{"compound": "amorphous InGaZnO4 (a-InGaZnO4)", "system": "Zn atom (bonded to 4 O; to 5 O without the defect; 3.50 Å from the defect) at an O vacancy (charge 0; the missing O was bonded to 1 In, 1 Ga and 2 Zn; nearest metals Ga at 1.5 Å, Zn at 1.7 Å, In at 2.3 Å, Zn at 2.6 Å and Zn at 3.3 Å)", "method": "DFT-r2SCAN", "remark": "not checked against measurements; a learned potential made the glass; with the core hole its sign may differ", "initial-state Zn 1s core-level shift (CLS) from the mean Zn binding energy in the defect-free film [eV]": 0.27, "initial-state zinc 1s core-electron binding energy minus that of the same atom without the defect [eV]": 0.01}